Computed values

[r²SCAN] N_O with added H near the a-HfO2/a-InGaZn4O7 interface, at a depth of 2.7 Å in amorphous InGaZn4O7 from interface 1 (remark: one site in one model; includes a wider rearrangement of the stack; the passivant doesn't stay bonded at the defect; not checked against measurements): E_b(H) referenced to H interstitial 5.8 Å inside a-InGaZn4O7, bound > 0, E_F = E_V of a-InGaZn4O7 = 0.58 eV